Q: What does PET-OMat-S (machine-learned potential) give for marcasite FeTe2 (Pnnm)?
A: The minimum optical phonon frequency ω$_{min}$ at the Γ point (imaginary modes negative) is 106.0 cm-1.